| crystal | symmetry | system | theory | result |
|---|---|---|---|---|
| MgAl2O4 spinel | Fd-3m | +1.5% uniaxial strain along [111] | rigid-ion Morse (force field) | strain energy E<sub>s</sub> 2.003 meV atom⁻¹; axial stress under uniaxial loading (tensile positive) 4.587 GPa |
| GaMg<sub>2</sub>O<sub>8</sub>Ti<sub>3</sub> | No. 166 | - | DFT-r2SCAN | net magnetic moment μ 0.21 Bohr magnetons per atom |